## CdSr<sub>2</sub>P<sub>2</sub> (Pmmn)
r²SCAN results
magnetic moment: 0.00 μB/atom